First-principles data

formula	symmetry	case	method	result
YCu7O12	No. 204	neutral O interstitial, 40-atom cell	DFT-LDA	N(E) within ~0.4 eV of EF 0.400 states/eV per atom
Mn2FeAl	No. 99	Ni dopant on a Mn site (next to 4 Al and 8 Mn), 1 in 16	r2SCAN+rVV10	N(E) within ~0.4 eV of EF 0.675 states/eV per atom; DOS spin polarization near EF -31.79 %; total spin moment ms of the cell 70.29 μB; largest on-site spin moment 3.652 μB
Ti2FeIr	Fm-3m	neutral O interstitial, 32-atom cell	BEEF-vdW	N(E) within ~0.4 eV of EF 0.678 states/eV per atom; DOS spin polarization near EF 33.88 %; total spin moment ms of the cell 6.619 μB; largest on-site spin moment 1.434 μB
NiAg4Al5	No. 6	neutral vacant Al site (site 4 of 5), 40-atom cell	DFT (r2SCAN)	N(E) within ~0.4 eV of EF 0.285 states/eV per atom